{"compound": "AlFe₂B₂", "space_group": "Cmmm, orthorhombic", "system": "B-site C, 25% C", "method": "DFT (r2SCAN)", "DOS within ~0.4 eV of E_F [states/eV per atom]": 0.271, "spin polarisation in the vicinity of the Fermi level [%]": -23.20, "total spin moment m_s of the cell [Bohr magnetons]": 5.96, "largest atomic spin magnetic moment [Bohr magnetons]": 1.602}
{"compound": "W₅Ge₃", "space_group": "P6₃/mcm, hexagonal", "system": "neutral Ge vacancy, 32-atom cell", "method": "DFT-PBE", "DOS within ~0.4 eV of E_F [states/eV per atom]": 0.636}
{"compound": "TiS₂", "space_group": "P4₂/mnm, tetragonal", "method": "DFT-PBE", "DOS within ~0.4 eV of E_F [states/eV per atom]": 0.214}
{"compound": "Heusler FeCo₂Si", "system": "Si-site In, 1 in 8", "method": "DFT-PBE", "remark": "doubtful", "DOS within ~0.4 eV of E_F [states/eV per atom]": 0.677, "spin polarisation in the vicinity of the Fermi level [%]": -41.13}
{"compound": "cubic PdSe₂", "method": "revTPSS", "DOS within ~0.4 eV of E_F [states/eV per atom]": 0.571}
{"compound": "Ti₄WC₅", "space_group": "R3̄m, rhombohedral", "system": "C-site N (site 3 of 3), 6.67% N", "method": "DFT-PBE", "DOS within ~0.4 eV of E_F [states/eV per atom]": 0.199}
{"compound": "TaNbN", "space_group": "Cm", "method": "DFT-PBEsol", "DOS within ~0.4 eV of E_F [states/eV per atom]": 0.387}
{"compound": "TiZrSi₄", "space_group": "F222, orthorhombic", "system": "neutral Ti-on-Zr antisite, 36-atom cell", "method": "DFT (r2SCAN)", "DOS within ~0.4 eV of E_F [states/eV per atom]": 0.339}
{"compound": "Fe", "space_group": "I4/mmm", "system": "neutral C interstitial, 32-atom cell", "method": "DFT-PBE", "DOS within ~0.4 eV of E_F [states/eV per atom]": 1.242, "spin polarisation in the vicinity of the Fermi level [%]": 3.76, "total spin moment m_s of the cell [Bohr magnetons]": 3.205, "largest atomic spin magnetic moment [Bohr magnetons]": 1.819}
{"compound": "WTaS₃Te", "space_group": "P3m1, trigonal", "system": "S-site N (site 3 of 3), 16.7% N", "method": "optB88-vdW", "DOS within ~0.4 eV of E_F [states/eV per atom]": 0.336}
{"compound": "WMoAl10", "space_group": "P312", "system": "neutral Al vacancy (site 4 of 5), 36-atom cell", "method": "DFT-PBEsol", "DOS within ~0.4 eV of E_F [states/eV per atom]": 0.287}
{"compound": "MoW₂GeSi₅", "space_group": "Cm, monoclinic", "system": "neutral Si-on-W antisite (next to 1 Ge and 9 Si), 27-atom cell", "method": "DFT-PBE", "DOS within ~0.4 eV of E_F [states/eV per atom]": 0.264}
{"compound": "SnSrP", "space_group": "P4/nmm, tetragonal", "system": "Sn-site Sb, 12.5% Sb", "method": "DFT-PBEsol", "DOS within ~0.4 eV of E_F [states/eV per atom]": 0.266}
{"compound": "MoNbS₄", "space_group": "P6̄m2, hexagonal", "system": "Nb-site Sc, 1 in 4", "method": "PBE+D3(BJ)", "DOS within ~0.4 eV of E_F [states/eV per atom]": 0.273}
{"compound": "SnRuPb₂O₆", "space_group": "I4/m, tetragonal", "method": "r²SCAN+rVV10", "DOS within ~0.4 eV of E_F [states/eV per atom]": 0.235, "spin polarisation in the vicinity of the Fermi level [%]": -89.44, "largest atomic spin magnetic moment [Bohr magnetons]": 1.460}
{"compound": "Cr3Si", "space_group": "Pm-3n", "system": "Ga substituting for Si, 12.5% Ga", "method": "DFT-PBE", "DOS within ~0.4 eV of E_F [states/eV per atom]": 0.710}